Calculated properties

monoclinic HgTl$_{2}$SnBr$_{4}$ (C2/m, monoclinic) by hybrid DFT (HSE06) => calculated energy gap 1.94 eV
tetragonal MoRu$_{3}$Al$_{2}$ (P4/mmm, tetragonal) by DFT (PBEsol) => lowest optical-branch frequency at the BZ center (negative for an imaginary mode) 121.3 cm⁻¹
tetragonal Mn$_{2}$B (dimanganese boride) (I4/mcm, tetragonal), same cell size and shape as Co$_{2}$B by DFT (r2SCAN) => lowest optical-branch frequency at the BZ center (negative for an imaginary mode) 170.7 cm⁻¹
trigonal AgTlSnF$_{6}$ (P312, trigonal) by SevenNet-l3i5 (machine-learned potential) => volume 20.4 Å3/atom
rhombohedral CdSnAsSb (R3m, rhombohedral) by hybrid DFT (HSE06) => density of states N(E) averaged over approximately E$_{F}$ ± 0.2 eV 0.014 states/eV per atom
hexagonal In$_{2}$O$_{3}$ (indium(III) oxide) (P6$_{3}$/mmc, hexagonal), under 4 GPa by DFT (PBEsol) => lowest optical-branch frequency at the BZ center (negative for an imaginary mode) 66.91 cm⁻¹
triclinic In$_{6}$AsP$_{3}$Sb$_{2}$ (P1, triclinic) by LMBJ => calculated energy gap 0.55 eV
monoclinic CsKNa$_{3}$H$_{5}$ (Cm, monoclinic) by PET-MAD-S 1.6 (machine-learned potential) => volume 19.9 Å3/atom
tetragonal BaZrCo$_{2}$ (P4/mmm, tetragonal) by PBEsol+SOC => net spin moment 0.25 μ_B/atom
Ga5P4Sb (I-4m2) by GFN1-xTB (tight binding) => compression modulus 66 GPa
trigonal Ga$_{3}$Al$_{3}$N$_{4}$As$_{2}$ (P3m1, trigonal) by DFT (r2SCAN) => volume 14.4 Å3/atom
orthorhombic GaAl$_{2}$N$_{3}$ (Immm, orthorhombic) by MACE-MPA-0 (machine-learned potential) => volume 8.8 Å3/atom
MgHg5S3Se3 (P3m1) by PET-MAD-S 1.6+D3(BJ) (machine-learned potential) => ΔE$_{f}$ -0.47 eV atom⁻¹
orthorhombic PbCdSn$_{2}$Te$_{2}$Se$_{2}$ (Pmmm, orthorhombic) by DFT-LDA => highest Γ-point phonon frequency of the simulation cell 139.1 cm⁻¹
ZnSiN2 (I-42d) by DFT (PBEsol) => elastic tensor component C$_{13}$ 169.1 GPa, elastic tensor component C$_{33}$ 304.0 GPa, elastic tensor component C$_{44}$ 171.4 GPa, polycrystalline Poisson's ratio ν (Hill average) 0.262, polycrystalline longitudinal sound velocity 8.688 km/s, speed of sound (shear waves, polycrystal) 4.934 km/s
tetragonal CdHg$_{4}$SSe$_{4}$ (I$\bar{4}$m2, tetragonal) by DFT (PBEsol) => elastic tensor component C$_{44}$ 22.01 GPa, polycrystalline Poisson's ratio ν (Hill average) 0.373, polycrystalline longitudinal sound velocity 3.116 km/s, speed of sound (shear waves, polycrystal) 1.400 km/s, elastic-constant Debye temperature T$_{D}$ 154.9 K